Computed values

Formula	Case	Method	Remark	Quadrupole coupling C_Q of ¹⁷O [MHz]
InGaZnO4 quenched into the amorphous state at 270 K ps⁻¹	O atom (bonded to 1 In and 2 Ga; 3.38 Å from the defect) at interstitial H (charge -1; as a hydroxyl; nearest metals Ga at 2.3 Å, Ga at 2.8 Å, In at 3.3 Å, In at 3.3 Å and In at 3.6 Å)	LAK on r²SCAN geometries	such values missed their lab check; a learned potential made the glass; metals trap two of the electrons, and in HSE06 such forms are almost never as stable as charge +1	5.53